{"formula": "S at the Σ3 (112)[1-10] symmetric tilt grain boundary in bcc Mo", "case": "one solute atom per 0.73 nm²", "xc": "RPBE", "remark": "the same calculation in r2SCAN missed its lab check", "ΔE_seg for the most stable segregation site, bulk Mo substitutional reference (negative = attractive) [eV]": -0.54}